With WC, we obtain for VSn4Se10 (C2/m) a density of states within about 0.4 eV of the Fermi level of 0.449 states/eV per atom, a spin polarisation near the Fermi level of 36.33 % and a largest spin moment on one atom of 1.261 μB.
With OFR2, we obtain for hexagonal ScRuSi a density of states within about 0.4 eV of the Fermi level of 0.288 states/eV per atom.
Calculations on Ti2PdIn (#123) with r²SCAN+SOC yield a density of states within about 0.4 eV of the Fermi level of 1.105 states/eV per atom.
Calculations on the neutral carbon interstitial (C_i) in Mg6GaSn (#123) (32 atoms/cell) with DFT (LDA) yield a density of states within about 0.4 eV of the Fermi level of 0.367 states/eV per atom.
Calculations on CaLa3Te4 (#194) with DFT-PBEsol yield a density of states within about 0.4 eV of the Fermi level of 0.596 states/eV per atom.
With DFT-HSE06, we obtain for neutral antisite molybdenum on the tungsten sublattice (Mo_W) (site 2 of 3) in TaW5Mo6 (#71) (24 atoms/cell) a density of states within about 0.4 eV of the Fermi level of 0.375 states/eV per atom.
With DFT-r2SCAN, we obtain for a sulfur atom occupying an oxygen lattice site (S_O) in Ca4PtBiO (#107) (1 in every 5 substituted) a density of states within about 0.4 eV of the Fermi level of 0.314 states/eV per atom.
With DFT-r2SCAN, we obtain for a nickel atom occupying a palladium lattice site (Ni_Pd) (13-fold site) in Pd2Bi (#189) (1 in every 18 substituted) a density of states within about 0.4 eV of the Fermi level of 0.486 states/eV per atom.